Calculations on Mn2B in I4/mcm with revPBE yield a calculated band gap of 0.00 eV. When Mn2B (phase not stated) is measured, the band gap is 0 eV (a metal, no gap).